First-principles data

[GGA-PBEsol] BCuOSe (Cc): atomic volume = 12.7 Å³ per atom
[OFR2] CdMgTe2 (Cm): atomic volume = 33.5 Å³ per atom